Simulation summary

Li3PSO3 (Cm)
functional: DFT (PBEsol)
avg. NN distance (O): 1.555 Å
avg. NN distance (S): 2.038 Å

monoclinic Li3PS3O (Cm)
functional: DFT (PBEsol)
avg. NN distance (O): 1.576 Å
avg. NN distance (S): 2.043 Å

monoclinic Ca4SO3Cl4 (C2)
functional: HSE06+D3
avg. NN distance (O): 1.540 Å
avg. NN distance (S): 1.658 Å

Li2H6S3O (Cm)
functional: HSE06+D3
avg. NN distance (O): 0.962 Å
avg. NN distance (S): 1.355 Å

orthorhombic SrS2O (Aea2)
functional: r2SCAN meta-GGA
avg. NN distance (O): 1.731 Å